[r2SCAN+rVV10] amorphous Si3N4 with surface densities of 4.3 NH2 and 4.3 NH per nm², reaction [C5H9O2]* + MoO2Cl2 → Cl* + [C5H9O2]MoO2Cl at a full inhibitor layer of pivalic acid (bound by tBuCOOH + NH2* → C5H9O2* + NH3; 3.4 per nm²), supercell area of 1.16 nm² (remark: an unconfirmed saddle; one patch of a glass that a learned potential made; the slab has a lower form): interatomic distance between the reacting molybdenum and oxygen atoms at the transition state = 2.26 Å, interatomic distance between the reacting chlorine and silicon atoms at the transition state = 2.54 Å, interatomic distance between the reacting molybdenum and chlorine atoms at the transition state = 2.45 Å, interatomic distance between the reacting oxygen and silicon atoms at the transition state = 2.28 Å
[LDA on r2SCAN+rVV10 geometries] isolated slab with 6 metal-atom layers built from bulk non-polar Pbcn Hf0.5Zr0.5O2 in the (010) orientation, indexed with a = 4.9 Å, b = 5.7 Å, c = 5.2 Å, alternating Hf/Zr layers, coverage of 2 H2O per 26 Å² surface cell on each side (remark: not checked against measurements): parent-crystal ΔE vs. bulk monoclinic (P21/c) = 194.4 meV per cation
[PBEsol] Ge(100)-(2×1), with one OH and one H on each dimer, and every OH on the same side of the row, band of the Hf-N stretch of N bonded to two C and Hf (mixed with the rock of CH3 bonded to N; skeletal bend at N bonded to two C and Hf; the 2nd highest in wavenumber of 3 such; one mode per cell) at the reacting site after the step O-H* + Hf(NEtMe)4 → O-Hf(NEtMe)3* + HNEtMe, 1.3 nm² cell (remark: not checked against measurements; the product may have lower forms; rough, from few k-points): total in-plane IR intensity per cell (both components added) = 41 km/mol
[LDA] WSSe/WSe2 bilayer (AbA CaC stacking, top layer ordered Se-W-S from the interface outward), bottom-up stacking notation, uppercase anions, strained into a commensurate 1×1 cell (remark: not checked against measurements): energy difference ΔE with respect to the AbA BcB stacking order = -0.49 meV per unit cell, d_int (distance between the layers' facing atomic planes) = 3.106 Å, electrostatic potential jump from the vacuum below to the vacuum above = -631.0 mV, frequency of the shearing vibration between rigid layers = 16.7 cm-1, rigid-layer breathing mode frequency = 26.0 cm-1
[r2SCAN] vacancy-compensated Y-doped Pca2₁ Hf0.5Zr0.5O2, Y on 6.25% of cation sites and vacancies on 1.56% of O sites, (111) epitaxial film, biaxial strain of -3%, alloy modelled by one Hf15Zr15Y2O63 SQS, spatially uniform switching via a tetragonal structure (remark: not checked against measurements): activation barrier for ferroelectric switching = 33.2 meV per formula unit, ΔE between final and initial polarization states, E_final − E_initial, with dopants kept on their original sites = 21.1 meV per formula unit, half the switched polarization along c = 50.5 μC/cm2
[r2SCAN+rVV10//rev-vdW-DF2] cyclo[CCHCHCHCHCH](a) → CHCHCHCHCHC(a) step on a TiN(100) slab with mixed N–Ti termination (remark: the same calculation in rev-vdW-DF2 missed its lab check): activation energy (Ea) relative to the adsorbed reactant state = 2.22 eV
[PBEsol on r2SCAN geometries] additional iridium atom in the amorphous Ta39Al14N47 matrix, relaxation started from the biggest holes in the network, averaged over sites (remark: not checked against measurements; a learned potential made the glass; the glass settled further at some sites): formation energy in the Ir-rich limit (bulk Ir reference) = 0.64 eV
[LDA] vacancy-compensated Mg-doped Pca2₁ HfO2, Mg on 3.12% of cation sites and vacancies on 1.56% of O sites, (111)-oriented film at +3% biaxial strain, single Hf31MgO63 special quasirandom structure (remark: not checked against measurements): mean static relative permittivity at constant strain = 26.0, εzz^S (static, z along the film normal) = 25.4, tr(ε∞)/3 = 5.07, ε11^S (static, a = long axis) = 21.0, b-axis static k value at fixed strain = 29.2, κ along the polar axis c (static, fixed strain) = 27.7
[r2SCAN] amorphous InGaZnO4, O atom (bonded to 1 In, 1 Ga and 1 Zn; 2.74 Å from the defect) at an O vacancy (charge 0; the missing O was bonded to 2 In and 1 Zn; nearest metals In at 1.8 Å, In at 1.8 Å, Zn at 2.9 Å, Zn at 3.4 Å and Ga at 3.6 Å) (remark: such values missed their lab check; a learned potential made the glass): ¹⁷O quadrupolar coupling constant C_Q = -3.53 MHz, electric field gradient asymmetry parameter = 0.73
[HSE06-D3//r2SCAN+rVV10] BuPO3H2 adsorbed on dried amorphous SiO2, with strained, exposed Si and 1.4 free OH per nm², coverage 0.69 per nm², reacted: split into C4H10PO3 (on Si) and H (on O), 1 O-H bond opened (remark: the same calculation in r2SCAN+rVV10 missed its lab check; one small patch, and a learned potential made the glass; the surface is metastable, as it has a lower form; other products may be lower): adsorption energy of the reacted state relative to the gas-phase molecule (negative if exothermic) = -3.61 eV
[rev-vdW-DF2] dissociation of adsorbed CH2OH into adsorbed CH2 and OH on the Si-terminated (112) surface of tetragonal WSi2 (remark: this method missed its lab check): activation energy (Ea) relative to the adsorbed reactant state = 0.87 eV
[transition-state theory on r2SCAN+rVV10] amorphous Al2O3 with 7.2 OH/nm², MoF6 adsorbed on a full inhibitor layer of butylphosphonic acid (bound by BuPO3H2 + OH* → PC4H10O3* + H2O; 5.4 per nm²), less one molecule per cell,, 1.11 nm² supercell, gas pressure 10 Pa (remark: not checked against measurements; one patch of a glass that a learned potential made; the reference layer relaxed to a lower form; the slab has a lower form; with estimated vibrations): log10 of the equilibrium fractional coverage of the molecular (non-dissociated) precursor state at 400 °C, ignoring its reactions = -5.0